Calculated properties

crystal & symmetry & system & expt. & method & remark & surface energy γ [J m-2] \\
\hline
(11-20)-oriented Cu2GaAlO4 surface & P-3m1, no. 164 & 7.3 Å slab & - & PBE & doubtful: it includes the strain energy of another functional's geometry & 1.04 \\
(100)-oriented PbSn4SeTe4 surface & I4mm, no. 107 & 9.0 Å slab & - & r2SCAN+rVV10 & doubtful: it includes the strain energy of another functional's geometry & 0.32 \\
(11-20)-oriented Al2PAs surface & P3m1, no. 156 & 5.9 Å slab & - & PBEsol & doubtful: it includes the strain energy of another functional's geometry & 0.86 \\
(10-10)-oriented NiAs-type nickel bismuthide surface & P6_3/mmc, no. 194 & 10.9 Å slab & - & MACE-MPA-0 (machine-learned potential) & - & 0.70 \\
ferroelectric LiTaO3 & R3c & (11-20) surface, 7.7 Å film & - & SevenNet-l3i5 (machine-learned potential) & - & 1.21 \\
(11-20)-oriented scandium orthoaluminate surface & R3m, no. 160 & 6.4 Å slab & - & PBEsol & - & 1.43 \\
(110)-oriented niobium monophosphide surface & I4_1md, no. 109 & 4.7 Å slab & - & r2SCAN+rVV10 & doubtful: it includes the strain energy of another functional's geometry & 2.28 \\
(001)-oriented CrB-type calcium monosilicide surface & - & 9.7 Å slab & - & PET-OMat-S (machine-learned potential) & - & 0.84 \\
(10-10)-oriented AlGa5N6 surface & P31m, no. 157 & 9.6 Å slab & - & PET-MAD-S 1.6 (machine-learned potential) & - & 1.91 \\
(010)-oriented Na2AgIn3S6 surface & C2/m, no. 12 & 5.7 Å slab & - & PBEsol & - & 0.62 \\
TaTiSi2 & Cmmm & (100) surface, 3.6 Å film & - & PW91 & doubtful: it includes the strain energy of another functional's geometry & 1.99 \\
zincospiroffite (Zn2Te3O8) & - & (001) facet, 17.3 Å slab & - & SCAN & doubtful: it includes the strain energy of another functional's geometry & 0.42 \\
(10-11)-oriented boron subarsenide surface & R-3m, no. 166 & 9.7 Å slab & - & PET-OMat-S+D3(BJ) (machine-learned potential) & - & 2.98 \\
TiVC2 & R-3m & (10-10) surface, 5.2 Å film & - & PBE & - & 3.65 \\
(110)-oriented Zr2PdZn surface & P4/mmm, no. 123 & 4.8 Å slab & - & PET-OMat-S (machine-learned potential) & - & 1.41 \\
(001)-oriented bcc columbium surface & - & 14.7 Å slab & Nb (Im-3m): mean surface energy 2.1 J/m² (high temperature, printed temperature unit doubtful) & WC & doubtful: it includes the strain energy of another functional's geometry & 2.62 \\